Calculated properties

Compound; System; Functional; Remark; Shortest Sb–Cl bond length (central atom to ligand) [Å]; Longest centre–ligand distance r_max(Sb–Cl) [Å]; r(Sb-N) [Å]; Cl-Sb-Cl bond angle [degrees]; Angle subtended at Sb by Cl and N [degrees]
gaseous SbCl2(NHtBu)⁺; doublet, cation of: (tert-butylamido)dichloroantimony; ωB97X-D3(BJ); the ion is at best metastable; 2.290; 2.297; 2.153; 99; 89